DFT results

B3LYP-D4/C-PCM with no outer waters run on [HfF7]³⁻(aq), capped trigonal prismatic, singlet finished: highest harmonic vibrational frequency = 497 cm^-1
RPBE ΔSCF on r2SCAN+rVV10 geometries run on clean Mo(110), surface Mo atom (bonded to 10 Mo, and to N of the adsorbate; 0.1 Å above the adsorbate-free surface's top heavy atom; one of 4 alike) beside the adsorbed product of the step N2H4 → NH2* + NH2* (N2H4 dissociates at its N-N bond), adsorbed at a surface density of 0.89 × 10¹⁴ per cm² (remark: the product may have lower forms) finished: molybdenum 3d5/2 electron binding energy below the Fermi level after calibration against a single experimental peak = 227.73 eV, Mo 3d5/2 core-level shift with respect to the substrate line = -0.16 eV
binary-encounter-Bethe (BEB) theory on Hartree-Fock orbitals with an ωB97M-V threshold run on gaseous PH2Br, name: bromophosphine (remark: not checked against measurements) finished: electron-impact total ionization cross section (TICS) at 10 eV = 0.00804 Å², electron-impact total ionization cross section (TICS) at 12 eV = 0.467 Å², electron-impact total ionization cross section (TICS) at 15 eV = 1.71 Å², electron-impact total ionization cross section (TICS) at 20 eV = 3.91 Å², electron-impact total ionization cross section (TICS) at 30 eV = 6.51 Å², electron-impact total ionization cross section (TICS) at 50 eV = 8.23 Å²
scalar-relativistic Hartree-Fock run on isolated neutral P–I diatomic system, zero of energy at infinitely separated atoms, lowest electronic state obtained (remark: not checked against measurements) finished: pair potential V(r) at r = 0.6 Å = 883.9 eV, pair potential V(r) at r = 0.7 Å = 536.3 eV, pair potential V(r) at r = 0.8 Å = 334.0 eV, pair potential V(r) at r = 0.9 Å = 217.9 eV, pair potential V(r) at r = 1 Å = 147.7 eV, pair potential V(r) at r = 1.1 Å = 102.5 eV